First-principles data

Ta3O6N (Cm) was studied in r2SCAN, where its formation energy equals -2.81 eV per atom. Bi2Mg2Te5 (P-3m1) (against: Si) was studied in G₀W₀@r²SCAN, where its computed band gap by G0W0 equals 1.05 eV. Within r2SCAN, Ag2AlBSe4 (I-4) is found to have a shear modulus of 18 GPa and a Young's modulus of 49 GPa. AgIn2SbTe2 (Cm) was studied in r2SCAN, where its bulk modulus equals 41 GPa. CdIn4Sb4S (Cm) was studied in HSE06, where its computed least direct gap equals 0.47 eV. Fe3Co2Al3 (R3m) was studied in r2SCAN, where its density equals 6.60 g/cm³, its energy above competing phases equals 112 meV/atom, its cohesive energy equals 4.53 eV/atom and its states at Fermi level equals 0.30 per eV per atom. Cu4HfTe4 (I-42m) was studied in r²SCAN+rVV10, where its density equals 7.19 g/cm³, its energy above competing phases equals 54 meV/atom and its cohesive energy equals 4.02 eV/atom. Lu2IrAg (Fm-3m) was studied in r²SCAN+rVV10, where its volume equals 19.7 Å³ per atom.